With HSEsol, we obtain for rhombohedral CsNO3 (cesium nitrate) [R3m, #160] a calculated band gap Eg of 5.36 eV. With r2SCAN meta-GGA, we obtain for cubic TaFeSn [F-43m, #216] a calculated band gap Eg of 0.00 eV. With HSE06 hybrid DFT, we obtain for monoclinic MoTeO6 [Pc, #7] a calculated band gap Eg of 3.08 eV. With r2SCAN+rVV10, we obtain for trigonal LiMg2AsI2 [P-3m1, #164] a calculated band gap Eg of 2.66 eV. Calculations on tetragonal ZnAlON [P42/m, #84] with HSE06 hybrid DFT yield a calculated band gap Eg of 3.60 eV. With HSE06 hybrid DFT, we obtain for YCu2ScSe4 [P3m1] a calculated band gap Eg of 1.84 eV. Calculations on monoclinic (COS)(CO2)7 [P21, #4] with HSE06 hybrid DFT yield a calculated band gap Eg of 6.33 eV. With r2SCAN+rVV10, we obtain for tetragonal Y2Bi4O8Te [P4/mmm, #123] a calculated band gap Eg of 0.43 eV.